Compound	System	Theory	E_sol(Sb) [eV]	ΔH_sol(Sb) at saturation [eV]	Lattice volume change per dissolved antimony atom [Å³]	Excess of the dissolution enthalpy at saturation over its element-referenced value [eV]
B20 nickel monosilicide	dilute solid solution of antimony	r²SCAN	2.44	2.44	12.5	0.00